Computed values

Formula	Case	Functional	Remark	Result
Mo(NH3)I3(ad) → Mo(NH2)I3(ad) + H(ad) on β-Mo2N(001) (Mo/N-terminated)	-	harmonic transition-state theory on RPBE//rev-vdW-DF2	the program warned about an electronic state; close to its periodic image, so may depend on the cell's size; only an estimate, as no saddle converged	log10 of the reverse reaction rate per site in s⁻¹ at unit coverages and 300 °C -1.0
breakdown of Ir(C2H5)(CO)3 already adsorbed on iridium (111) into Ir(CO)3* and C2H5*	-	harmonic transition-state theory on rev-vdW-DF2	this method missed its lab check on barriers	log10 of the reverse reaction rate per site in s⁻¹ at unit coverages and 300 °C 2.1
elementary step CH3CH2I* → CH3CHI* + H* on CH2CHCH2-covered Rh(111) with 3.0 preadsorbed CH2CHCH2 per nm²	1.01 nm² cell	harmonic transition-state theory on RPBE//rev-vdW-DF2	the layer rearranges into a higher form than its reference, and a lower one may exist; an adsorbed state may be short-lived; the barrier may be too high, as the path starts above the reactants' lowest state	log10 of the reverse reaction rate per site in s⁻¹ at unit coverages and 300 °C 11.1
reaction MoH2Cp2* → MoH2(Cp)* + (Cp)* on Mo(111)	-	harmonic transition-state theory on optB88-vdW//rev-vdW-DF2	the same calculation in rev-vdW-DF2 missed its lab check on barriers; the barrier may be far too high, as the path may not begin at the reactant's lowest pose; it probably has a faster way to split; no saddle, as the path falls straight to the products	log10 of the reverse reaction rate per site in s⁻¹ at unit coverages and 300 °C -3.2; log₁₀ of the surface reaction probability per collision from the gas phase at 300 °C 0.0
reaction Ru(cymene)(chd)* → Ru(cyclo[CH2CHCHCHCHCH])(cymene)* + H* on Ru(0001)	chd: 1,3-cyclohexadiene, cymene: p-cymene	harmonic transition-state theory on RPBE//rev-vdW-DF2	an adsorbate's ring lies on the surface, and has nearly left its metal	log10 of the reverse reaction rate per site in s⁻¹ at unit coverages and 300 °C 0.7
the reaction Si3H8* → SiH3SiH2SiH2* + H* on Si-terminated PtSi(011) (axes b < a < c) precovered with 5.1 F per nm²	1.58 nm² cell	harmonic transition-state theory on rev-vdW-DF2	this method missed its lab check on clean surfaces' barriers	log10 of the reverse reaction rate per site in s⁻¹ at unit coverages and 300 °C 9.4
the reaction Ru(C6H6)* → Ru(cyclo[CCHCHCHCHCH])* + H* on Al/Ru-terminated RuAl(110)	-	harmonic transition-state theory on optB88-vdW//rev-vdW-DF2	the same calculation in rev-vdW-DF2 missed its lab check on barriers; an adsorbate's ring lies on the surface, and has nearly left its metal	log10 of the reverse reaction rate per site in s⁻¹ at unit coverages and 300 °C 3.6